Computed values

Crystal & System & Method & Remark & Effective correlation energy U [eV] \\
\hline
N on O's site in amorphous In-Ga-Zn oxide (In:Ga:Zn = 4:2:3) & at an O site originally bonded to Ga at 1.89 Å, Ga at 1.92 Å, In at 2.29 Å, In at 2.30 Å & HSE06 & a learned potential made the glass; not checked against measurements, and a related check on crystals missed; a single hole may be bound too weakly; one site in one model & -0.38 \\
self-trapped holes (a peroxide at charge +2) in amorphous In-Ga-Zn oxide (In:Ga:Zn = 1:1:2) & on atoms within a few Å of an O site at the top of the valence band, originally bonded to Ga at 1.82 Å, Zn at 1.90 Å, Zn at 2.03 Å, Zn at 2.22 Å & HSE06 & a learned potential made the glass; not checked against measurements, and a related check on crystals missed; a single hole may be bound too weakly; one site in one model; includes a lasting rearrangement of the glass & -0.18 \\